Computed values

Formula, Symmetry, Case, Method, Remark, Diffusion coefficient ratio D(²H)/D(¹H) at 100 °C, Diffusion coefficient ratio D(²H)/D(¹H) at 400 °C, Diffusion coefficient ratio D(²H)/D(¹H) at 800 °C
tetragonal titanium tantalum nitride TiTaN2, I41/amd, "H_i migration, tunnelling ignored, orientation not specified", r2SCAN + harmonic transition-state theory, "not checked against measurements; the real crystal is probably full of vacancies, unlike this ideal one; most of the impurity would be trapped at vacancies, so a measured diffusivity would be lower", 0.40, 0.60, 0.68